Calculated properties

## Pd3Au3Sn2 (Pmm2)
r²SCAN results
distance from gold to the furthest atom in its first coordination sphere: 3.056 Å

## AuCu5Sn6 (C2/m), +1.5% uniaxial strain along [100]
GGA-PBEsol results
distance from gold to the furthest atom in its first coordination sphere: 2.815 Å
⟨ε_⊥⟩: -0.542 %

## Au3Ag5 (Pm), ε_[100] = -2%, uniaxial
GGA-PBEsol results
distance from gold to the furthest atom in its first coordination sphere: 2.920 Å
⟨ε_⊥⟩: 0.852 %

## AuAg2Cu2In7 (P2), -1% (001) biaxial strain
r²SCAN results
distance from gold to the furthest atom in its first coordination sphere: 3.697 Å
strain component in the direction normal to (001): 1.204 %

## AgAuO (Cmme)
GGA-PBEsol results
distance from gold to the furthest atom in its first coordination sphere: 1.996 Å

## AuInSn (Amm2), ε_[001] = -2%, uniaxial
r²SCAN results
distance from gold to the furthest atom in its first coordination sphere: 2.901 Å
⟨ε_⊥⟩: 0.816 %

## AuSbSSe (Amm2), at 1 GPa
GGA-PBEsol results
distance from gold to the furthest atom in its first coordination sphere: 2.686 Å
relative change in volume ΔV/V_0: -1.392 %

## AuAgSn3 (C2), ε_[100] = +1.5%, uniaxial
r²SCAN results
distance from gold to the furthest atom in its first coordination sphere: 2.963 Å
⟨ε_⊥⟩: -0.527 %

## PdAuAg2 (Pmm2), -2% (001) biaxial strain
GGA-PBEsol results
distance from gold to the furthest atom in its first coordination sphere: 2.851 Å
strain component in the direction normal to (001): 2.220 %

## LiAuI4 (P2_1/c), +1.5% (001) biaxial strain
PBE+D3(BJ) results
distance from gold to the furthest atom in its first coordination sphere: 2.693 Å
strain component in the direction normal to (001): -1.362 %

## Au7Cu (C2/m), +2% biaxial strain in the (100) plane
GGA-PBEsol results
distance from gold to the furthest atom in its first coordination sphere: 2.988 Å
strain component in the direction normal to (100): -2.421 %

## LiLa4AuO8 (Cmmm)
GGA-PBEsol results
distance from gold to the furthest atom in its first coordination sphere: 2.008 Å

## AuCuHg2Si2 (F222), at 10 GPa
GGA-PBEsol results
distance from gold to the furthest atom in its first coordination sphere: 2.756 Å
relative change in volume ΔV/V_0: -7.476 %

## AuO2F6 (P-1), ε_[100] = -3%, uniaxial
r²SCAN+D3(BJ) results
distance from gold to the furthest atom in its first coordination sphere: 1.921 Å
⟨ε_⊥⟩: 0.974 %

## AgAu2 (Immm), -4.5% (001) biaxial strain
GGA-PBEsol results
distance from gold to the furthest atom in its first coordination sphere: 3.112 Å
strain component in the direction normal to (001): 7.527 %

## AuCu3Sn4 (Pmma)
r²SCAN results
distance from gold to the furthest atom in its first coordination sphere: 2.933 Å